When BiP3O9 in C222_1 is calculated with r²SCAN, the effective mass of holes in the a direction is 5.8 mₑ, the hole effective mass along [010] is 8.2 mₑ and the hole effective mass along [001] is 24 mₑ.
We ran r2SCAN+rVV10 on BiK3Br6 in P2_1/c and found that its mh* (5° from c*) is 2.8 mₑ, its effective hole mass along a direction 5° from the a axis is 6.2 mₑ and its hole effective mass along [010] is 11 mₑ.
When MgScAlO4 in Imma is calculated with r²SCAN, the effective mass of holes in the a direction is 0.88 mₑ, the hole effective mass along [001] is 3.3 mₑ and the hole effective mass along [010] is 19 mₑ.
We ran r²SCAN on Nd3Ba3NaSi6O20 in Ama2 and found that its hole effective mass along [001] is 5.1 mₑ.